Simulation summary

compound  case  theory  remark  energy of the switched state relative to the initial state, with the dopant sites unchanged [meV per formula unit]  Psp (half the switching charge along c) [μC/cm2]
polar orthorhombic Pca21 phase of ZrO₂ with sulfur on 1.56% of the anion sites  uniform switching with interconversion of polar and spacer layers, Zr₃₂O₆₃S supercell, no external stress  r2SCAN+rVV10  not checked against measurements  22.2  53.0
polar orthorhombic (Pca21) ZrO₂ with Mg on 3.12% of the cation sites and Nb on 6.25% of the cation sites  zero external stress, one special quasi-random Zr₂₉Nb₂MgO₆₄ cell, domain-wall-free switching with interchange of the spacer and polar layers  GGA-PBEsol  not checked against measurements  -1.6  54.1
polar orthorhombic (Pca21) Hf0.5Zr0.5O2 with Mg on 3.12% of the cation sites and compensating vacancies on 1.56% of the O sites  (001) film at +3% biaxial strain, one quasi-random Zr16Hf15MgO63 cell, uniform polarization reversal with the polar and spacer layers swapping roles  r2SCAN+rVV10  not checked against measurements  7.3  37.2
polar orthorhombic (Pca21) HfO2 with Gd on 6.25% of the cation sites and compensating vacancies on 1.56% of the O sites  (001) film at +1% biaxial strain, one quasi-random Hf30Gd2O63 cell, uniform polarization reversal through the tetragonal structure  r²SCAN  not checked against measurements; the tetragonal structure is no minimum here, so the path may pass by others  21.9  43.7